Simulation summary

Pd2 Rh1 V2 [I4/mmm]; PET-OMat-S (machine-learned potential); lowest q = 0 optical phonon frequency ν_opt (minus sign if imaginary): 93.09 cm^-1
Cu3 Sn1(10-10) slab [P6_3/mmc], 9.5 Å film; r²SCAN; E_vac − EF: 4.41 eV
Cs2 F5 O1 Sb1 [I4mm], potassium-for-cesium substitution, 1 in 8; GGA-PBEsol; substitutional energy: 0.25 eV
Ge1 P1 Ru2 Sr1 [I4mm], calcium-for-strontium substitution, 20% Ca; r²SCAN; mean density of states in a window of roughly ±0.4 eV centred on EF: 0.431 states/eV per atom